First-principles data

La2AuCu in Pm was studied in DFT (PBEsol), where its bulk modulus K equals 61 GPa.

Within rVV10, PtNbSe4 in P2/m is found to have a bulk modulus K of 40 GPa.

Within PET-MAD-S 1.6 (machine-learned potential), Rb4IBr3F4 in Amm2 is found to have a bulk modulus K of 22 GPa.

Within DFT (PBEsol), Sn2Zn2Sb3P in C2 is found to have a bulk modulus K of 52 GPa.